Calculated properties

Q: What does r²SCAN ΔSCF on r²SCAN+rVV10 geometries give for a surface O atom (bonded to H and Si, and to Ti of the adsorbate; level with the adsorbate-free surface's top heavy atom) beside intact adsorbed TiI4 on α-cristobalite SiO2(101) surface with 4.9 single silanol groups per nm² (θ = 0.61 nm⁻²) (remark: its lab check passed, but had no case like this)?
A: The binding energy E_b of the oxygen 1s level with respect to the vacuum level of the surface without adsorbates (calibrated to one measured line) is 538.82 eV, the O 1s chemical shift referenced to the substrate's own O 1s line is 0.85 eV, the initial-state component of the O 1s binding energy shift with respect to the substrate line is 1.09 eV and the final-state term of ΔE_B(O 1s) relative to the substrate peak is -0.24 eV.